## phosphorus trifluoride (PF3) (Cm, no. 8), spin polarisation off
r2SCAN+rVV10 results
crystallographic density Dx: 2.30 g cm⁻³
E_coh per atom: 4.04 eV per atom

## MgBeSi2P4 (I-4, no. 82)
DFT (r2SCAN) results
crystallographic density Dx: 2.36 g cm⁻³
ΔE vs. competing phases: 54 meV/atom
E_coh per atom: 3.98 eV per atom

## orthorhombic nickel germanide (Pnma, no. 62)
DFT (r2SCAN) results
crystallographic density Dx: 8.20 g cm⁻³
ΔE vs. competing phases: -38 meV/atom
E_coh per atom: 4.52 eV per atom
total density of states (TDOS) at EF: 0.29 per eV per atom

## AgScS2 (silver scandium sulfide) (R3m, no. 160)
r2SCAN+rVV10 results
crystallographic density Dx: 4.38 g cm⁻³
ΔE vs. competing phases: 10 meV/atom
E_coh per atom: 4.81 eV per atom

## IrAlSi (iridium aluminum silicide) (Aea2, no. 41)
DFT (r2SCAN) results
crystallographic density Dx: 9.24 g cm⁻³
E_coh per atom: 5.96 eV per atom

## Sc5Os2In4 intermetallic (Pbam, no. 55)
r2SCAN+rVV10 results
crystallographic density Dx: 7.91 g cm⁻³
ΔE vs. competing phases: 69 meV/atom
E_coh per atom: 4.93 eV per atom
total density of states (TDOS) at EF: 0.57 per eV per atom

## CsHgGaSe3 (C2/c)
r2SCAN+rVV10 results
crystallographic density Dx: 5.75 g cm⁻³
ΔE vs. competing phases: 16 meV/atom
E_coh per atom: 2.95 eV per atom

## wurtzite-derived Mg2SbN3 (Cmc2_1, no. 36)
DFT (r2SCAN) results
crystallographic density Dx: 4.35 g cm⁻³
ΔE vs. competing phases: -14 meV/atom
E_coh per atom: 3.92 eV per atom

## MnCu3 (P63/mmc)
DFT (r2SCAN) results
crystallographic density Dx: 8.26 g cm⁻³
ΔE vs. competing phases: 35 meV/atom
E_coh per atom: 3.74 eV per atom
total density of states (TDOS) at EF: 0.40 per eV per atom

## Mg2HfZr3N6 (magnesium hafnium zirconium nitride) (C2, no. 5)
DFT (r2SCAN) results
crystallographic density Dx: 7.02 g cm⁻³
E_coh per atom: 6.36 eV per atom
total density of states (TDOS) at EF: 0.22 per eV per atom

## CuGeSi3As3 (Cm, no. 8)
DFT (r2SCAN) results
crystallographic density Dx: 4.45 g cm⁻³
E_coh per atom: 3.83 eV per atom
total density of states (TDOS) at EF: 0.009 per eV per atom

## diplatinum silicide (Pt2Si) (I4/mmm, no. 139)
DFT (r2SCAN) results
crystallographic density Dx: 14.99 g cm⁻³
ΔE vs. competing phases: -73 meV/atom
E_coh per atom: 6.11 eV per atom
total density of states (TDOS) at EF: 0.23 per eV per atom
measured: density = 15.196 g/cm³ (α, ZrH2 type, at 34 at.% Si, X-ray density)

## CuTe5 (copper telluride) (Cmcm, no. 63)
rev-vdW-DF2 results
crystallographic density Dx: 6.82 g cm⁻³
total density of states (TDOS) at EF: 0.568 per eV per atom

## BaCaMgWN4 (P21/m)
DFT (r2SCAN) results
crystallographic density Dx: 5.91 g cm⁻³
E_coh per atom: 5.26 eV per atom

## MgBeSiO4 (Pnma, no. 62)
DFT (r2SCAN) results
crystallographic density Dx: 3.02 g cm⁻³
ΔE vs. competing phases: 162 meV/atom
E_coh per atom: 5.95 eV per atom

## Mg7In3Si (magnesium indium silicide) (P-6m2, no. 187)
DFT (r2SCAN) results
crystallographic density Dx: 3.66 g cm⁻³
E_coh per atom: 2.25 eV per atom
total density of states (TDOS) at EF: 0.356 per eV per atom

## Ca6Mg(CO3)7 (R-3)
DFT (r2SCAN) results
crystallographic density Dx: 2.77 g cm⁻³
ΔE vs. competing phases: 5 meV/atom
E_coh per atom: 6.03 eV per atom

## TiReTcTe (P4/nmm)
DFT (r2SCAN) results
crystallographic density Dx: 12.15 g cm⁻³
ΔE vs. competing phases: 468 meV/atom
E_coh per atom: 5.21 eV per atom
total density of states (TDOS) at EF: 0.23 per eV per atom

## Ga3OCl5 (P-1)
r2SCAN+rVV10 results
crystallographic density Dx: 2.82 g cm⁻³
ΔE vs. competing phases: 42 meV/atom
E_coh per atom: 3.45 eV per atom

## Li2AcAlS4 (lithium actinium aluminum sulfide) (P3_121, no. 152)
DFT (r2SCAN) results
crystallographic density Dx: 3.79 g cm⁻³
ΔE vs. competing phases: 21 meV/atom
E_coh per atom: 4.56 eV per atom

## Cu3Au3Nb2Se8 (P-43m)
DFT (r2SCAN) results
crystallographic density Dx: 6.61 g cm⁻³
ΔE vs. competing phases: 20 meV/atom
E_coh per atom: 3.95 eV per atom

## PbSnS2 (lead tin sulfide) (P2_1/c, no. 14)
r2SCAN+rVV10 results
crystallographic density Dx: 6.39 g cm⁻³
ΔE vs. competing phases: 10 meV/atom
E_coh per atom: 3.77 eV per atom
measured: PbSnS2 (teallite, Pnma): density = 6.36 g/cm³ (measured on mineral)

## In6WO12 (indium tungsten oxide) (R-3, no. 148)
DFT (r2SCAN) results
crystallographic density Dx: 5.82 g cm⁻³
E_coh per atom: 4.62 eV per atom

## Ba3SnTe4 (barium tin telluride) (Pmm2, no. 25)
DFT (r2SCAN) results
crystallographic density Dx: 5.15 g cm⁻³
ΔE vs. competing phases: 39 meV/atom
E_coh per atom: 3.93 eV per atom